At the SevenNet-l3i5 (machine-learned potential) level, VCoGe2 (P4/nmm) ((001) biaxial strain, ε = +1%) shows an average volume per atom of 14.3 Å³/atom.

At the HSE06 level, Ca2AlCrF10 (P-1) (3 GPa) shows an average volume per atom of 13.1 Å³/atom.

At the PBEsol level, ordered W0.75Mo0.25O3 (I4mm) (uniaxial strain ε = +1.2% along [100]) shows an average volume per atom of 14.0 Å³/atom.

According to r²SCAN, La4SbS7 (P-4m2) has an average volume per atom of 23.8 Å³/atom.

At the r²SCAN level, KTlGe2H6 (Pm) shows an average volume per atom of 17.1 Å³/atom.

At the SevenNet-0 (machine-learned potential) level, Cu3InSn3Bi (Pmm2) shows an average volume per atom of 23.2 Å³/atom.

According to optB88-vdW, La2AlSi (Amm2) ((010) biaxial strain, ε = -3%) has an average volume per atom of 26.7 Å³/atom.

At the HISS level, Zr2Nb2B3 (C2/m) shows an average volume per atom of 14.9 Å³/atom.

According to HSE06, Nb10Pb7 (P-31m) has an average volume per atom of 20.8 Å³/atom.

According to r²SCAN, K2PbHfSe4 (P2/m) has an average volume per atom of 28.9 Å³/atom.

At the PBEsol level, SrCaPd2Al4Si2 (C2) shows an average volume per atom of 18.7 Å³/atom.

According to SevenNet-0 (machine-learned potential), Na4BaAs2 (R-3m) ((10-10) biaxial strain, ε = +2%) has an average volume per atom of 28.6 Å³/atom.